Calculated properties

* Pb3O5 in Cmce, (010) surface: r²SCAN E_ads (CO, metal/metalloid ion site) -0.21 eV
* MoCu2O4(01-12) slab in R-3, No. 148, on: cation: r²SCAN+U E_ads (CO, metal/metalloid ion site) -1.23 eV, E_ads (H2O, metal/metalloid ion site) -0.70 eV, ΔΔE_ads(CO − H2O) at a metal/metalloid ion site -0.53 eV
* OsScCa2O6(100) slab in P2_1/c, No. 14, on: cation: r²SCAN E_ads (CO, metal/metalloid ion site) -1.63 eV
* Cu2Mo4O13 in P-1, (010) surface, on: cation: r²SCAN E_ads (CO, metal/metalloid ion site) -0.82 eV, E_ads (H2O, metal/metalloid ion site) -0.76 eV, ΔΔE_ads(CO − H2O) at a metal/metalloid ion site -0.07 eV
* Mo3Mn2Cu2O12(001) slab in P2_12_12_1, No. 19, on: cation: r²SCAN+U E_ads (CO, metal/metalloid ion site) -1.26 eV, E_ads (H2O, metal/metalloid ion site) -0.66 eV, ΔΔE_ads(CO − H2O) at a metal/metalloid ion site -0.60 eV
* NiMgSb2O7(011) slab in P-1, No. 2, on: cation: r²SCAN+U E_ads (CO, metal/metalloid ion site) -0.66 eV, E_ads (H2O, metal/metalloid ion site) -1.51 eV, ΔΔE_ads(CO − H2O) at a metal/metalloid ion site 0.85 eV
* Mo2O3 in Ia-3, (111) surface: r²SCAN+U E_ads (CO, metal/metalloid ion site) -1.05 eV
* manganostibite (Mn7SbO12As), (001) surface plane: r²SCAN+U E_ads (CO, metal/metalloid ion site) -0.43 eV
* Ra2CePtO6 in Fm-3m, (100) surface, on: cation: r²SCAN+U E_ads (CO, metal/metalloid ion site) -1.97 eV, E_ads (H2O, metal/metalloid ion site) -1.18 eV, ΔΔE_ads(CO − H2O) at a metal/metalloid ion site -0.79 eV
* IrNi16LiO18(11-24) slab in P312, No. 149, on: cation: r²SCAN+U E_ads (CO, metal/metalloid ion site) -3.34 eV